At the DFT-LDA level, orthorhombic InBAlAs₃ (100) (Imm2, no. 44) (film 3.8 angstroms in thickness) (remark: doubtful: it includes the strain energy of another functional's geometry) shows a surface energy σ of 0.6 J/m².
At the r2SCAN+SOC level, orthorhombic ReThB₄ (010) (Cmmm, no. 65) (film 9.5 angstroms in thickness) (remark: doubtful: it includes the strain energy of another functional's geometry) shows a surface energy σ of 2.4 J/m².